First-principles data

According to HSE06-D3(BJ)//r2SCAN+rVV10, the reaction P(SiH3)3(g) → P(SiH3)2* + SiH3* (dissociative adsorption) at two neighbouring rebonded atoms at a step's foot (bare Si and bare Si) on otherwise H-terminated Si(001)-(2×1) with rebonded SB steps (4.73 nm² cell) (remark: r2SCAN+rVV10 missed its lab check on barriers) has an activation energy from the adsorbed state of 0.08 eV, an E_TS − E(separated reactants) of -1.89 eV and an energy barrier of the reverse step of 1.37 eV.
According to r2SCAN+rVV10, the reaction O-SiMe3* + SiH2(NEt2)2 → O-SiH2(NEt2)* + SiMe3(NEt2) (inhibitor's displacement; following O-H* + SiMe3(NMe2) → O-SiMe3* + HNMe2; the grafted Si is bonded to one O of the surface) on α-cristobalite SiO2(101) surface with a single-silanol density of 4.9 nm⁻² (1.63 nm² cell) (remark: not checked against measurements; a higher saddle may lie on the way) has an activation energy from the adsorbed state of 2.38 eV, an E_TS − E(separated reactants) of 1.36 eV, a reverse barrier from the adsorbed products of 1.97 eV and a max(E_j − E_i) over all states i and later states j of the reaction path, including the desorbed state of 2.38 eV.